- NaLa$_{12}$Sn$_{2}$VO$_{24}$ [No. 1]: r2SCAN magnetization M 0.00 μB per atom